Computed values

With GGA-PBEsol, we obtain for CrTaF6 (space group #123) (P4/mmm ordered phase, 33% dissimilar pairs) a theoretical density of 4.530 g cm⁻³ and an average nearest-neighbor distance of 1.986 angstrom. With r²SCAN, we obtain for CdMg7S6Se2 (space group P3m1) a theoretical density of 2.759 g cm⁻³, an average nearest-neighbor distance of 2.466 angstrom, an a-axis lattice constant of 4.068 angstrom, a lattice parameter c of 26.57 angstrom and an average Cd-site bond length (4 nearest neighbors) of 2.533 angstrom. Experimentally, unstrained KNbO3 (cubic perovskite, Pm-3m) has a density of 4.634 g/cm³ (calculated from crystal structure). With HSE, we obtain for cubic perovskite KNbO3 (+1% uniaxial strain parallel to [001]) a theoretical density of 4.709 g cm⁻³, an average nearest-neighbor distance of 2.156 angstrom, a shortest K–X distance (X in the first shell) of 2.810 angstrom, a maximum first-shell K–neighbour separation r_max of 2.826 angstrom and a ⟨ε_⊥⟩ of -0.166 %. Calculations on CdIn2SiO6 (space group #146) (R3 ordered phase, 38% dissimilar pairs) with HSE yield a theoretical density of 6.953 g cm⁻³, an average nearest-neighbor distance of 1.905 angstrom, an a-axis lattice constant of 5.399 angstrom and a lattice parameter c of 26.46 angstrom. With GGA-PBEsol, we obtain for Ti3CrSi4 (space group #166) a theoretical density of 4.479 g cm⁻³, an average nearest-neighbor distance of 2.468 angstrom, an a-axis lattice constant of 3.957 angstrom, a lattice parameter c of 25.26 angstrom and an average Si-site bond length (6 nearest neighbors) of 2.516 angstrom. Measurements on As (rhombohedral, R-3m) find a density of 5780 kg/m³. Calculations on simple cubic As with r²SCAN yield a theoretical density of 6.241 g cm⁻³, an average nearest-neighbor distance of 2.711 angstrom, an a-axis lattice constant of 2.711 angstrom and an average As-site bond length (6 nearest neighbors) of 2.711 angstrom. Calculations on TaNi2Al3 (space group #123) with r²SCAN yield a theoretical density of 7.909 g cm⁻³, an average nearest-neighbor distance of 2.532 angstrom, an a-axis lattice constant of 2.850 angstrom, a lattice parameter c of 9.803 angstrom and an average Ni-site bond length (8 nearest neighbors) of 2.474 angstrom. Calculations on Cu2As2O2SSe (space group #99) with r2SCAN+D3(BJ) yield a theoretical density of 6.263 g cm⁻³, an average nearest-neighbor distance of 2.228 angstrom, an a-axis lattice constant of 3.604 angstrom, a lattice parameter c of 8.572 angstrom and an average As-site bond length (4 nearest neighbors) of 2.111 angstrom. Calculations on SrCuS2 (space group #123) with r²SCAN yield a theoretical density of 4.083 g cm⁻³, an average nearest-neighbor distance of 2.519 angstrom, an a-axis lattice constant of 4.663 angstrom, a lattice parameter c of 4.027 angstrom and an average S-site bond length (2 nearest neighbors) of 2.331 angstrom. With rVV10, we obtain for C4H6AuF6N2P (space group #205) (-1% uniaxial strain parallel to [110]) a theoretical density of 3.087 g cm⁻³, an average nearest-neighbor distance of 1.345 angstrom, a shortest P–X distance (X in the first shell) of 1.647 angstrom, a maximum first-shell P–neighbour separation r_max of 1.648 angstrom and a ⟨ε_⊥⟩ of 0.329 %. With HSE06+D3, we obtain for C6H2B2Cl2Te4 (space group P-1) (at 2 GPa) a theoretical density of 3.748 g cm⁻³, an average nearest-neighbor distance of 1.573 angstrom and an average Te-site bond length (2 nearest neighbors) of 2.103 angstrom. With r²SCAN, we obtain for Hf4ZrVN4 (space group #8) a theoretical density of 11.34 g cm⁻³, an average nearest-neighbor distance of 2.141 angstrom, an a-axis lattice constant of 10.06 angstrom, a b-axis length of 4.569 angstrom, a lattice parameter c of 6.277 angstrom and a β (conventional cell) of 112.1 °. Calculations on MgMn4S3Se2 (space group #160) with r²SCAN (remark: not the ground state) yield a theoretical density of 3.474 g cm⁻³, an average nearest-neighbor distance of 2.471 angstrom, an a-axis lattice constant of 4.066 angstrom, a lattice parameter c of 49.90 angstrom and an average Mn-site bond length (4 nearest neighbors) of 2.500 angstrom. Calculations on LaSnAgN (space group #63) with r²SCAN yield a theoretical density of 7.878 g cm⁻³, an average nearest-neighbor distance of 2.541 angstrom, an a-axis lattice constant of 3.441 angstrom, a b-axis length of 18.37 angstrom, a lattice parameter c of 5.062 angstrom and an average Sn-site bond length (4 nearest neighbors) of 2.444 angstrom. With r²SCAN, we obtain for Sb4GaN4As (space group #119) a theoretical density of 6.174 g cm⁻³, an average nearest-neighbor distance of 2.150 angstrom, an a-axis lattice constant of 3.200 angstrom, a lattice parameter c of 36.13 angstrom and an average distance from the Sb site to its first coordination shell of 2.386 angstrom. With HSE, we obtain for Mg2Pb3GeSn2Te8 (space group C2/m) a theoretical density of 6.716 g cm⁻³, an average nearest-neighbor distance of 3.085 angstrom, an a-axis lattice constant of 15.33 angstrom, a b-axis length of 8.887 angstrom, a lattice parameter c of 8.874 angstrom and a β (conventional cell) of 125.1 °. With r2SCAN+D3(BJ), we obtain for Ga4SSe3Te2 (space group #160) a theoretical density of 5.820 g cm⁻³, an average nearest-neighbor distance of 2.577 angstrom, an a-axis lattice constant of 3.736 angstrom, a lattice parameter c of 56.86 angstrom and an average distance from the Ga site to its first coordination shell of 2.648 angstrom. With HSE, we obtain for Cd2SiGeP3Bi (space group #1) a theoretical density of 5.341 g cm⁻³, an average nearest-neighbor distance of 2.394 angstrom, an a-axis lattice constant of 5.862 angstrom, a b-axis length of 6.028 angstrom, a lattice parameter c of 6.857 angstrom and an average Bi-site bond length (4 nearest neighbors) of 2.745 angstrom. With HSE, we obtain for Na2SrSiSe4 (space group #121) a theoretical density of 3.647 g cm⁻³, an average nearest-neighbor distance of 2.529 angstrom, an a-axis lattice constant of 7.506 angstrom, a lattice parameter c of 7.719 angstrom and an average Sr-site bond length (18 nearest neighbors) of 3.826 angstrom. With GGA-PBEsol, we obtain for Fe5Ni4Si3 (space group #44) (Imm2 ordered phase, 50% dissimilar pairs) a theoretical density of 7.816 g cm⁻³, an average nearest-neighbor distance of 2.372 angstrom, an a-axis lattice constant of 3.947 angstrom, a b-axis length of 11.88 angstrom and a lattice parameter c of 5.423 angstrom. With r²SCAN, we obtain for Pd5Al (space group Cmmm) a theoretical density of 10.58 g cm⁻³, an average nearest-neighbor distance of 2.688 angstrom, an a-axis lattice constant of 3.869 angstrom, a b-axis length of 11.46 angstrom, a lattice parameter c of 3.958 angstrom and an average Pd-site bond length (12 nearest neighbors) of 2.750 angstrom. In the lab, UAsS (PbFCl type, P4/nmm) shows a density of 9.326 g/cm³ (X-ray diffraction). With GGA-PBEsol, we obtain for UAsS (space group #139) a theoretical density of 10.02 g cm⁻³, an average nearest-neighbor distance of 2.712 angstrom, an a-axis lattice constant of 3.817 angstrom, a lattice parameter c of 15.70 angstrom and an average S-site bond length (5 nearest neighbors) of 2.752 angstrom. In experiments on TiSi (orthorhombic, Pnma), the density is 4.34 g/cm³ (printed as specific gravity). Calculations on TiSi (space group #198) with r²SCAN yield a theoretical density of 4.136 g cm⁻³, an average nearest-neighbor distance of 2.577 angstrom, an a-axis lattice constant of 4.959 angstrom and an average Ti-site bond length (13 nearest neighbors) of 2.838 angstrom. With r²SCAN, we obtain for Cr8Pt (space group #139) a theoretical density of 9.485 g cm⁻³, an average nearest-neighbor distance of 2.391 angstrom, an a-axis lattice constant of 8.627 angstrom, a lattice parameter c of 2.874 angstrom and an average Cr-site bond length (14 nearest neighbors) of 2.648 angstrom. With r²SCAN, we obtain for MnCo2Ni (space group #119) a theoretical density of 8.358 g cm⁻³, an average nearest-neighbor distance of 2.512 angstrom, an a-axis lattice constant of 3.552 angstrom, a lattice parameter c of 7.291 angstrom and an average Mn-site bond length (12 nearest neighbors) of 2.534 angstrom. Calculations on K2NiPbO4 (space group #10) (spins antiparallel between neighbouring (010) planes) with r²SCAN yield a theoretical density of 6.069 g cm⁻³ and an average nearest-neighbor distance of 2.264 angstrom. With r²SCAN, we obtain for CdZnSiO4 (space group #10) a theoretical density of 6.398 g cm⁻³, an average nearest-neighbor distance of 1.894 angstrom, an a-axis lattice constant of 5.194 angstrom, a b-axis length of 2.831 angstrom, a lattice parameter c of 9.530 angstrom and a β (conventional cell) of 91.62 °. With r²SCAN, we obtain for ScTi3Bi2P2 (space group #164) (P3m1 ordered phase, 2% dissimilar pairs) a theoretical density of 7.054 g cm⁻³ and an average nearest-neighbor distance of 2.600 angstrom. With r²SCAN, we obtain for Na4AuI2Cl (space group P-1) a theoretical density of 4.151 g cm⁻³, an average nearest-neighbor distance of 2.998 angstrom, an a-axis lattice constant of 8.640 angstrom, a b-axis length of 8.657 angstrom, a lattice parameter c of 8.698 angstrom and an average Na-site bond length (6 nearest neighbors) of 3.072 angstrom. Calculations on Zn4Sn3SiAs8 (space group #5) with r²SCAN yield a theoretical density of 5.301 g cm⁻³, an average nearest-neighbor distance of 2.439 angstrom, an a-axis lattice constant of 8.200 angstrom, a b-axis length of 11.59 angstrom, a lattice parameter c of 8.209 angstrom and a β (conventional cell) of 90.11 °. Calculations on IrAl2BiO8 (space group #65) with r²SCAN yield a theoretical density of 7.634 g cm⁻³, an average nearest-neighbor distance of 1.926 angstrom, an a-axis lattice constant of 6.382 angstrom, a b-axis length of 6.430 angstrom, a lattice parameter c of 6.182 angstrom and an average Al-site bond length (6 nearest neighbors) of 1.927 angstrom. Calculations on W2CoIrSi2 (space group #166) with r²SCAN yield a theoretical density of 11.78 g cm⁻³, an average nearest-neighbor distance of 2.447 angstrom, an a-axis lattice constant of 4.122 angstrom, a lattice parameter c of 19.40 angstrom and an average Ir-site bond length (8 nearest neighbors) of 2.521 angstrom.